Simulation summary

## AlLi₅S₄ (Pmmn, #59)
r2SCAN shifted to the HSE06 gap results
n∞: 1.95
optical dielectric constant: 3.79
real refractive index (589 nm): 2.00
Δn (long-wavelength limit): 0.033
birefringence value (Δn) at λ = 589 nm: 0.038
Abbe no.: 27

## MoPu₃Na₄N₈ (Cm, #8)
r²SCAN results
Mo-site μ_spin magnitude (incl. SOC): 0.16 μ_B
net spin magnetisation including spin-orbit coupling: 9.60 μB per formula unit

## Sn₂MgY₆S₁₄ (P3, #143)
r²SCAN results
yttrium 4d occupation number per atom: 1.7
tin 5s occupation number per atom: 1.2
normalized first moment of the occupied Sn 5s projected density of states about the VBM: -8.31 eV
tin 5p occupation number per atom: 1.9
sulfur 3p occupation number per atom: 4.8
normalized first moment of the occupied S 3p projected density of states about the VBM: -2.07 eV

## Rb₂Ge₂Se₅ (C2/c, #15)
r2SCAN+rVV10 results
first-neighbor distance r(Ge–Se): 2.26 Å
first-neighbor distance r(Rb–Se): 3.37 Å